## zinc-blende GaAs in F-43m, As on Ga's site next to a vacancy of Ga, charge 0, spin 1/2, about C1 symmetry, nucleus: As with 4 Ga at 2.46 to 2.48 Å, 4.06 Å from the atom with the most spin
DD-PBE0 on HSE06 geometries results
remark: probably depends on the cell's size; the isotropic part lacks core polarization
Fermi contact hyperfine constant of ⁷⁵As: 11.1 MHz
axial hyperfine interaction parameter b for ⁷⁵As (where A∥ = a + 2b): 16.7 MHz